Computed values

- GaAl2AsSe3 [Pmm2]: r²SCAN+rVV10 formation energy -0.80 eV atom⁻¹
- PtK3H6 [P-3m1]: hybrid DFT (HSE06) volume per atom 21.8 Å³ per atom
- Bi2S2ICl [Pmm2]: HSE06+D3 volume per atom 29.9 Å³ per atom
- Hg6(PF6)Te4F3 [P1]: DFT (r2SCAN) formation energy -1.46 eV atom⁻¹
- Nb3As2Se5 [I-43m]: hybrid DFT (HSE06) magnetization M 0.00 μB per atom
- Tl2Mg(CO3)2 [R-3m]: hybrid DFT (HSE06) (remark: without LO-TO splitting) highest optical phonon frequency at Γ 1484 1/cm
- defect chalcopyrite mercury indium selenide, temperature: 300: PET-OMAD, anharmonic (SCPH), on a structure that the potential relaxed and DFT didn't minimum static SCPH frequency in the supercell at 300 K with a machine-learning interatomic potential 20 1/cm, static frequency of the softest cell-doubling mode at 300 K (SCPH, machine-learned potential) 27 1/cm, static-limit frequency of the softest q = 0 optical phonon (if polar) at 300 K from SCPH with a machine-learned force field 42 1/cm, SCPH anharmonicity score at 300 K computed with a machine-learned interatomic potential 0.26, vibrational free energy F_vib at T = 300 K (SCPH, ML potential) -55.1 meV atom⁻¹, temperature above which the structure is dynamically stable by SCPH with a machine-learning interatomic potential 0.0 K
- barium hexafluorostannate (BaSnF6) [R-3]: r²SCAN+rVV10 formation energy -3.42 eV atom⁻¹
- Ra7BaPt [I4mm]: DFT (r2SCAN) formation energy -0.21 eV atom⁻¹
- Al16Au7Li6 [Fm-3m], wavelength: 633, thickness: 10: DFT-PBEsol red-green coordinate a* minus yellow-blue coordinate b* 4
- TlRbSb2Te4 [P2/m]: r²SCAN+rVV10 formation energy -0.42 eV atom⁻¹
- Ru5Ti4Sb2 [P3m1]: DFT (r2SCAN) density ρ 8.89 g/cm³, E_hull (compound itself excluded from the hull) 0 meV atom⁻¹, cohesive energy per atom 5.74 eV atom⁻¹